With PBEsol ΔSCF on r2SCAN+rVV10 geometries, we obtain for a Cl atom (in AlClHO; bonded to Al) of the adsorbed product of the step O-AlCl2* + H2O → O-AlCl(OH)* + HCl (earlier: AlCl3 monomer binds at O-H and loses Cl as HCl) on hydroxylated α-cristobalite SiO2(101) (single silanols, 4.9 OH/nm²) (surface coverage 0.61 nm⁻²) (remark: not checked against measurements; the product may have lower forms) a Cl 2p3/2 CLS vs. Al-bonded Cl in gas-phase AlCl3 of -1.29 eV.
Calculations on the gas-phase reaction GeCl3(NEt2) → GeCl2(NEt2) + Cl with a collision-limit estimate on ωB97M-V//PBE0-D3(BJ) (remark: not checked against measurements) yield a log10 of the upper limit to the high-pressure-limit rate constant (s⁻¹) at 200 °C of -23.3, a log10 of the upper limit to the high-pressure-limit rate constant (s⁻¹) at 300 °C of -16.2 and a log10 of the upper limit to the high-pressure-limit rate constant (s⁻¹) at 400 °C of -11.2.
Calculations on a surface W atom (bonded to 10 W, and to Hf of the adsorbate; level with the adsorbate-free surface's top heavy atom) beside the adsorbed product of the step HfCl4 → HfCl3* + Cl* on uncovered (110) face of tungsten (surface coverage 0.88 nm⁻²) with r2SCAN ΔSCF on r2SCAN+rVV10 geometries (remark: its lab check passed, but had no case like this; the product may have lower forms) yield a W 4f7/2 binding energy (referenced to the Fermi level, calibrated to one measured line) of 30.86 eV, a binding energy offset of the tungsten 4f7/2 photoemission peak from the substrate's own peak of -0.53 eV, an initial-state component of the W 4f7/2 binding energy shift with respect to the substrate line of -0.47 eV and a relaxation contribution to the W 4f7/2 chemical shift with respect to the substrate peak of -0.06 eV.
With binary-encounter-Bethe (BEB) theory on Hartree-Fock orbitals with an ωB97M-V threshold, we obtain for gaseous FeBr2(CO)4 (name: dibromotetracarbonyliron) (remark: not checked against measurements; Hartree-Fock's electronic state may differ from DFT's) a peak electron-impact TICS of 21.4 Å² and an electron energy E_max at peak ionization cross section of 78 eV.